Simulation summary

crystal  space group  case  theory  remark  lattice thermal conductivity at 200 K [W/(m K)]  lattice thermal conductivity at 400 K [W/(m K)]  lattice thermal conductivity at 600 K [W/(m K)]
3C-silicon carbide  F$\bar{4}$3m, #216  B dopant on a C site, defect charge -1, concentration 1e20 cm⁻³, carrier-phonon scattering not included  HSE06 (partly with r2SCAN force constants) + T-matrix and Boltzmann transport  the same calculation in r2SCAN missed its lab check on dopants that give free carriers; the defect's scattering is probably a little low; the change in the bonds probably reaches beyond the atoms calculated  854  334  208
C  Fd-3m  interstitial Na, charge +1, no free-carrier scattering, 1e20 defects/cm³  PBEsol (partly with r2SCAN force constants) + T-matrix and Boltzmann transport  the same calculation in r2SCAN missed its lab check on dopants that give free carriers; from a small supercell, whose images affect the defect strongly  1250  435  344
MgO  Fm-3m  S on O's site, neutral, 1e20 defects/cm³  HSE06 (partly with r2SCAN force constants) + T-matrix and Boltzmann transport  the same calculation in r2SCAN missed its lab check  65.9  32.7  21.5
zincblende indium phosphide  -  B dopant on an In site, neutral point defects, number density 1·10²⁰ cm⁻³  HSE06 (partly with r2SCAN force constants) + T-matrix and Boltzmann transport  the same calculation in r2SCAN missed its lab check  39.1  23.1  16.5
zinc-blende GaAs  F-43m  C on Ga's site, charge +1, no free-carrier scattering, 1e20 defects/cm³  HSE06 (partly with r2SCAN force constants) + T-matrix and Boltzmann transport  the same calculation in r2SCAN missed its lab check on dopants that give free carriers; the defect's scattering is probably a little low  46.1  24.5  16.7
zincblende Ge$_{0.5}$Si$_{0.5}$  F$\bar{4}$3m, #216  Co dopant on a Ge site, ordered structure, -1 charge state, defect concentration 1×10²⁰ cm⁻³, electron-phonon scattering neglected  r2SCAN + T-matrix and Boltzmann transport  this method missed its lab check on dopants that give free carriers; rough, as its electronic state depends on the k-points; the real, disordered material conducts heat much less well; rough, as its distortion may be an artifact of one k-point  44.3  28.9  22.7
rutile tin dioxide  -  Mg dopant on a Sn site, charge state -2, free-carrier scattering neglected, defect concentration 1 × 10²⁰ cm⁻³, directionally averaged  PBEsol (partly with r2SCAN force constants) + T-matrix and Boltzmann transport  the same calculation in r2SCAN missed its lab check on dopants that give free carriers; the defect's scattering is probably a little low  46.6  22.9  15.2
α-gallium nitride  -  Rh dopant on a Ga site, charge state +2, free-carrier scattering neglected, defect concentration 1 × 10²⁰ cm⁻³, directionally averaged  PBEsol (partly with r2SCAN force constants) + T-matrix and Boltzmann transport  the same calculation in r2SCAN missed its lab check on dopants that give free carriers; the defect's scattering is probably a little low; from a small supercell, whose images affect the defect strongly  190  92.3  63.9